Calculated properties

compound; case; method; remark; shortest bond length Ge-Cl [Å]; longest bond length Ge-Cl [Å]; bond length Ge-O (to the surface) [Å]; height above the adsorbate-free surface's top heavy atom [Å]
clean (-111) face of HfO₂ in the monoclinic phase; "Ge atom (in Cl3Ge; bonded to 3 Cl, and to O of the surface) of reacted GeCl4 (split into Cl3Ge (on Hf and O) and Cl (on Hf)), coverage = 0.76/nm2"; r²SCAN+rVV10; other products may be lower; 2.10; 2.18; 1.72; 1.6